[HSE06+SOC] strontium tin telluride Sr3SnTe4 in P4/mmm: intrinsic carrier density at 600 K = 1.2e+15 cm⁻³, intrinsic carrier density at 900 K = 6.8e+16 cm⁻³
[r2SCAN+SOC] calcium silver tantalum oxide Ca2AgTaO6 in P21/m (remark: The undoped crystal's own electrons and holes change the coefficient by 10 μV/K or more up to 10¹⁸ per cm³ at 600 K and up to 10¹⁹ at 900 K, and the second set's often at heavier doping and lower temperature too. Those values, of which some even have their sign reversed, hang on the gap, and on giving electrons and holes the same relaxation time. r2SCAN usually makes a gap too narrow. HSE06 gives these bands a gap of 1.67 eV): intrinsic carrier density at 600 K = 1.5e+17 cm⁻³, intrinsic carrier density at 900 K = 4.6e+18 cm⁻³